## rhombohedral CaLuB6C6 [R3m, rhombohedral]
PET-OMat-S (machine-learned potential) results
remark: doubtful: it relaxed to a cell whose proportions differ from the given one's by over 8%
modulus of rigidity (Hill average): 19.33 GPa
modulus of elasticity (Hill average): 55.43 GPa
elastic stiffness constant C11: 224.0 GPa
elastic stiffness constant C12: 177.7 GPa
elastic stiffness constant C13: 147.1 GPa
elastic stiffness constant C33: 125.2 GPa